DFT results

r2SCAN+SOC predicts that a silicon-on-gallium substitution in Ru2GaB (P2_1/m, no. 11) (1 in every 8 substituted) has a DOS near EF (about ±0.4 eV) of 0.396 states/eV per atom.